Task: estimate the r2SCAN meta-GGA result for Ba₂CuAgCd₂S₅ (space group Cm, #8) (biaxial ε∥ = +0.75%, (001) plane).
Answer: strain energy 0.766 meV/atom and ⟨σ∥⟩ (tension positive) 0.693 GPa

Q: What does WC give for Sr₃NF₃ (space group Pm-3m, #221)?
A: The me* is 0.39 m_0.

Task: estimate the HSE06 hybrid DFT result for rock-salt HfC (space group Fm-3m, #225) (biaxial ε∥ = +2%, (111) plane) (remark: without LO-TO splitting).
Answer: highest phonon wavenumber at q = 0 (without LO–TO splitting) 399 cm⁻¹

Task: estimate the r2SCAN0 result for VAsP (space group C2/m, #12) (remark: doubtful).
Answer: calculated direct band gap 0.772 eV

Task: estimate the GGA-PBEsol result for HgMg₃S₄ (space group R3m, #160).
Answer: wavenumber of the lowest-lying optical phonon at the Brillouin zone centre (negative if imaginary) 30.38 cm⁻¹

Q: What does GGA-PBEsol give for CuAgHgGeS₃Te (space group P1, #1)?
A: The B0 is 60 GPa.

Task: estimate the WC result for ScLaSi₂ (space group Amm2, #38).
Answer: calculated bandgap 0.0 eV

Task: estimate the HISS result for Mg₃Zr₂ (space group R-3m, #166) (remark: without LO-TO splitting).
Answer: highest phonon wavenumber at q = 0 (without LO–TO splitting) 247 cm⁻¹

Task: estimate the r2SCAN meta-GGA result for VNi (space group P21/m) (+0.8% uniaxial strain along [010]).
Answer: density of electronic states g(E) within roughly 0.2 eV on either side of the Fermi level 1.173 states/eV per atom, avg. Fermi velocity vF 2.565 10⁵ m/s, strain energy 0.754 meV/atom and uniaxial stress (tension positive) 2.505 GPa

Q: What does HSE06 hybrid DFT give for Sr₂Cu₃Sn (space group R-3m, #166)?
A: The formation energy from the elements is -0.1 eV per atom.

Task: estimate the r2SCAN meta-GGA result for VRh (space group P2/m, #10) (biaxial ε∥ = -1%, (001) plane).
Answer: lattice parameter a 4.439 angstrom, lattice parameter b 2.726 angstrom, lattice constant c 6.588 angstrom, ρ 9.656 g/cm³, ⟨dNN⟩ 2.533 angstrom and shortest center-to-vertex distance in the V coordination polyhedron 2.484 angstrom

Q: What does HSE12s give for Co₂CuAl₃ (space group Cmmm, #65)?
A: The wavenumber of the lowest-lying optical phonon at the Brillouin zone centre (negative if imaginary) is 89.93 cm⁻¹.